{"formula": "Ti2AgAl", "sg": "P3m1", "xc": "GGA-PBEsol", "intrinsic resistivity at 300 K [micro-ohm cm]": 84.5}